First-principles data

Task: estimate the r²SCAN+D3(BJ) result for a sheet of ErHCl (remark: doubtful).
Answer: work function 4.0 eV